ScTi3Sn2N2 (space group P3m1)
functional: DFT (r2SCAN)
⟨q_Bader⟩(Sc): 1.53 e
⟨q_Bader⟩(Ti): 1.45 e
⟨q_Bader⟩(Sn): -0.97 e
⟨q_Bader⟩(N): -1.97 e

Zn2PtSr (space group Cmcm)
functional: DFT (r2SCAN)
ε2 at 3 eV excluding the intraband (Drude) term: 7.4
ε2 at 5 eV excluding the intraband (Drude) term: 3.8

C12H10Cl2HgN2O4 (space group P-1)
functional: r2SCAN+rVV10
bulk modulus B: 18 GPa

SrCaGa (space group C2/m)
functional: DFT (r2SCAN)
nearest-neighbour bond length d(Ca–Ga): 3.11 Å
nearest-neighbour bond length d(Sr–Ga): 3.40 Å

HgCs2SiTe4 (space group I-42m)
functional: hybrid DFT (HSE06)
theoretical E_gap: 1.65 eV

Rb2BiI5O15 (space group Aem2)
functional: DFT (r2SCAN)
Bi-site Vzz: 10.9 ×10²¹ V/m²
quadrupole asymmetry parameter for bismuth: 0.63
Bi NQCC (absolute value): 111 MHz
highest nuclear quadrupole resonance frequency of bismuth: 18.0 MHz

Sr4Al3Sn (space group Pmm2)
functional: DFT (r2SCAN)
plasma energy: 2.32 eV
√⟨v_F²⟩: 3.44 ×10⁵ m/s
λ × ρ0: 33.8 ×10⁻¹⁶ Ω m²
minimum unscreened plasma frequency: 1.23 eV
maximum plasma energy ħω_p: 2.81 eV
product of resistivity and electron mean free path along the most favourable axis: 25.1 ×10⁻¹⁶ Ω m²

Zr2Sc3S8 (space group C2/m)
functional: DFT (r2SCAN)
Zr-site Vzz: -2.54 ×10²¹ V/m²
quadrupole asymmetry parameter for zirconium: 0.42
Zr NQCC (absolute value): 10.8 MHz
highest nuclear quadrupole resonance frequency of zirconium: 3.14 MHz

NaKRb2Cl4 (space group Imma)
functional: r2SCAN+rVV10
effective hole mass along the crystallographic c axis: 3.8 m_e
b-axis hole mass mh,b: 4.0 m_e
a-axis hole effective mass: 4.2 m_e

LaNiSi (space group P213)
functional: DFT (r2SCAN)
Re(ε) at 633 nm: -4.5
dielectric loss factor ε″ at 633 nm wavelength: 25

Ca2Hf3O8 (space group C2/m)
functional: DFT (r2SCAN)
Hf 5d electron count per atom (filled states): 1.7
occupied Hf 5d band center relative to the valence band maximum: -2.69 eV
O 2p electron count per atom (filled states): 5.0
occupied O 2p band center relative to the valence band maximum: -1.69 eV

Nd(NO3)3·6H2O (space group P-1)
functional: r2SCAN+rVV10
E_form: -1.09 eV atom⁻¹
lab value: formation enthalpy = -3071.2 kJ/mol for Nd(NO3)3(H2O)6 (hexahydrate)

Pd4Cu3Ga2 (space group P-3m1)
functional: DFT (r2SCAN)
Pd 4d electron count per atom (filled states): 9.4
occupied Pd 4d band center relative to the Fermi level: -3.45 eV
Cu 3d electron count per atom (filled states): 9.8
occupied Cu 3d band center relative to the Fermi level: -2.72 eV
Ga 4s electron count per atom (filled states): 1.2
occupied Ga 4s band center relative to the Fermi level: -7.31 eV

La4SnAs2Se (space group P2/m)
functional: r2SCAN+rVV10
bare Drude plasma energy: 1.75 eV
minimum unscreened plasma energy over polarizations: 1.40 eV
lowest plasmon energy: 12.22 eV
fraction of incident sunlight absorbed by an opaque specimen: 64 %
luminous transmittance of a 10 nm thick film: 46 %
width of the hyperbolic frequency range: 0.00 eV

K2CeYTe4 (space group P2/m)
functional: r2SCAN+rVV10
convex hull distance ΔE_hull: 4 meV/atom
cohesive energy (E_coh): 4.23 eV atom⁻¹
D_calc: 4.67 g/cm3
SOC-corrected formation energy: -1.654 eV atom⁻¹

ZrMg4Sc (space group Pmmm)
functional: DFT (r2SCAN)
Sc 3d partial density of states at the Fermi level per eV per Sc atom: 1.45
Zr 4d partial density of states at the Fermi level per eV per Zr atom: 1.83